formula	system	theory	remark	total electron-impact ionization cross section at 10 eV [Å²]	total electron-impact ionization cross section at 12 eV [Å²]	total electron-impact ionization cross section at 15 eV [Å²]	total electron-impact ionization cross section at 20 eV [Å²]	total electron-impact ionization cross section at 30 eV [Å²]	total electron-impact ionization cross section at 50 eV [Å²]
gaseous LaHCl2	name: dichlorohydridolanthanum	binary-encounter-Bethe (BEB) theory on G0W0 levels//ωB97X-D3(BJ)	not checked against measurements	0.0962	0.794	3.35	6.67	10.5	13.3
gaseous SeCl(NCO)	name: chloro(isocyanato)selenium	binary-encounter-Bethe (BEB) theory on G0W0 levels//ωB97X-D3(BJ)	not checked against measurements	0.129	0.477	1.68	4.16	7.83	11.0
gaseous SiCl2(PH3)	name: dichloro(phosphine)silicon	binary-encounter-Bethe (BEB) theory on G0W0 levels//ωB97X-D3(BJ)	not checked against measurements	0.345	1.16	3.45	7.44	12.4	15.7
gaseous Ru(PF3)5	name: pentakis(trifluorophosphine)ruthenium	binary-encounter-Bethe (BEB) theory on G0W0 levels//ωB97X-D3(BJ)	not checked against measurements	0.231	0.844	2.18	6.29	16.7	27.7
gaseous MoCl5	name: molybdenum pentachloride	binary-encounter-Bethe (BEB) theory on G0W0 levels//ωB97X-D3(BJ)	not checked against measurements	0.0231	0.440	3.08	8.64	15.7	21.0
gaseous Ru(allyl)Br(CO)	name: (allyl)bromo(carbonyl)ruthenium	binary-encounter-Bethe (BEB) theory on G0W0 levels//ωB97X-D3(BJ)	not checked against measurements	0.449	1.84	4.40	8.88	15.2	20.3
gaseous ZnHEt	name: ethylhydridozinc	binary-encounter-Bethe (BEB) theory on G0W0 levels//ωB97X-D3(BJ)	not checked against measurements	0.0732	0.413	1.48	3.59	6.62	9.07
gaseous PF2	name: phosphorus difluoride	binary-encounter-Bethe (BEB) theory on G0W0 levels//ωB97X-D3(BJ)	not checked against measurements	0.0627	0.222	0.507	1.30	2.92	4.52